Task: estimate the HSE06 result for SnB2O3F2 (P31m, no. 157) (remark: doubtful: it includes the strain energy of another functional's geometry).
Answer: formation energy -2.4 eV per atom

Task: estimate the r2SCAN result for LiVOsSi (F-43m).
Answer: formation energy -0.5 eV per atom

Task: estimate the BEEF-vdW result for hcp In (P63/mmc) (remark: doubtful).
Answer: mean Fermi velocity 13.28 10⁵ m/s

Task: estimate the PBEsol result for RuCuSn (P4/nmm, no. 129) (remark: without LO-TO splitting).
Answer: highest zone-center phonon frequency 213 cm⁻¹

Q: What does PBEsol give for Rb2CaMgBi2 (P-4m2) (remark: doubtful)?
A: The mean electronic relative permittivity is 8.461 and the long-wavelength refractive index (mean over directions) is 2.909.

Task: estimate the HSE03 result for ScAgCd2 (Fm-3m, no. 225) (fixed ScAgZn2 cell).
Answer: lowest optical phonon at the zone centre (negative if imaginary) 152.2 cm⁻¹

Task: estimate the HSE06 result for γ-TiCu (P4/nmm, no. 129) (shear strain of +3% between the [100] and [001] directions).
Answer: calculated band gap 0.0 eV

Task: estimate the rMS-RPBEl result for FeMn3B2 (Fmm2, no. 42) ((001) in-plane biaxial strain of +2%, no out-of-plane cell relaxation).
Answer: density of states within about 0.2 eV of the Fermi level 1.075 states/eV per atom, energy relative to the unstrained cell 14.18 meV/atom and mean in-plane stress, positive in tension 13.38 GPa